DFT results

With a fit to the RPA's screening (on r²SCAN's bands), we obtain for TlSnF3 [#161] a range-separation parameter of 1.21 Å⁻¹.
With a fit to the RPA's screening (on r²SCAN's bands), we obtain for Sr3CaNb4Si2O14 [#4] a range-separation parameter of 1.33 Å⁻¹.
Calculations on Si20S39 [#1] with a fit to the RPA's screening (on r²SCAN's bands) yield a range-separation parameter of 1.25 Å⁻¹.
With a fit to the RPA's screening (on r²SCAN's bands), we obtain for Zn9O8F2 [#115] a range-separation parameter of 1.36 Å⁻¹.
Calculations on La2Hf2O7 pyrochlore with a fit to the RPA's screening (on r²SCAN's bands) yield a range-separation parameter of 1.42 Å⁻¹.
With a fit to the RPA's screening (on r²SCAN's bands), we obtain for ZnIn4Al2SiP8 [#3] a range-separation parameter of 1.22 Å⁻¹.
Calculations on beta-CdIn2Se4 [#82] with a fit to the RPA's screening (on r²SCAN's bands) yield a range-separation parameter of 1.18 Å⁻¹.
Calculations on Sr4YO4N [#87] with a fit to the RPA's screening (on r²SCAN's bands) yield a range-separation parameter of 1.36 Å⁻¹.
Calculations on Mg3ZrS4 [#194] with a fit to the RPA's screening (on r²SCAN's bands) yield a range-separation parameter of 1.28 Å⁻¹.
Calculations on CuBe2GaSe4 [I-4] with a fit to the RPA's screening (on r²SCAN's bands) yield a range-separation parameter of 1.25 Å⁻¹.
Calculations on MgSO4 [#167] with a fit to the RPA's screening (on r²SCAN's bands) yield a range-separation parameter of 1.42 Å⁻¹.
With a fit to the RPA's screening (on r²SCAN's bands), we obtain for cation-ordered wurtzite Zn3WN4 a range-separation parameter of 1.40 Å⁻¹.
Calculations on CaSiAs2 [#122] with a fit to the RPA's screening (on r²SCAN's bands) yield a range-separation parameter of 1.20 Å⁻¹.
Calculations on In8Al4SbAs11 [#6] with a fit to the RPA's screening (on r²SCAN's bands) yield a range-separation parameter of 1.15 Å⁻¹.
Calculations on Lu2O2(CO3) [Cmcm] with a fit to the RPA's screening (on r²SCAN's bands) yield a range-separation parameter of 1.48 Å⁻¹.
With a fit to the RPA's screening (on r²SCAN's bands), we obtain for NaAg3Ge2O6 [#182] a range-separation parameter of 1.39 Å⁻¹.